{"formula": "ferroelectric LiNbO3", "xc": "HSE06", "computed minimum direct band gap [eV]": 5.16, "ρ [g/cm3]": 4.66, "E_hull (compound itself excluded from the hull) [meV/atom]": -27, "measured": "smallest direct gap = 4.3 eV (single crystal, 298 K, direct transition), density = 4.7 g/cm³ (point group 3m, single crystal)"}
{"formula": "PdSSi", "sg": "#29", "xc": "HSE06", "computed bandgap energy [eV]": 0.90}